DFT results

When the (10-11) surface of rhombohedral Bi [R-3m] (15.1 Å film) is calculated with GGA-PBE, the average nearest-neighbor distance ⟨d_NN⟩ is 3.115 Å, the distance between the top and bottom atomic planes of the slab is 13.36 Å and the shortest interatomic distance d_min is 3.112 Å.
We ran GGA-PBE on the (100) AlB₂N₃ surface [Imm2, No. 44] (5.5-Å-thick slab) and found that its average nearest-neighbor distance ⟨d_NN⟩ is 1.558 Å, its distance between the top and bottom atomic planes of the slab is 4.161 Å and its shortest interatomic distance d_min is 1.462 Å.